Simulation summary

formula	space group	system	functional	result
Sr3Pt7Au2	C2/m, #12	Ag_Au defect, on 1 of 6 sublattice sites	DFT (r2SCAN)	energy of substitution 0.24 eV
HfTi3Si2C6	P3m1, #156	-	hybrid DFT (HSE06)	calculated maximum gap around the Fermi energy 1.474 eV; calculated energy of the lowest unoccupied state relative to the highest occupied state 1.474 eV